Computed values

cubic double perovskite Sr2AlNbO6, Ge_Al, 1 in 4 by PBEsol (remark: doubtful) → total spin magnetic moment of the cell 0.126 Bohr magnetons, maximum spin magnetic moment on a single atom 0.032 Bohr magnetons